Calculated properties

DFT-PBE gives tetragonal PtMo8Ti (P4mm) a shear modulus μ of 102 GPa and a modulus of elasticity of 267 GPa.
DFT-r2SCAN gives ScPtZn (Cmcm) a shear modulus μ of 53 GPa and a modulus of elasticity of 141 GPa.
DFT-r2SCAN predicts that rock-salt thorium monoselenide (spin-unpolarized) has a shear modulus μ of 29.3 GPa and a modulus of elasticity of 80.4 GPa.
DFT-r2SCAN gives tetragonal BeAu2 (I4/mmm) a shear modulus μ of 30 GPa and a modulus of elasticity of 85 GPa.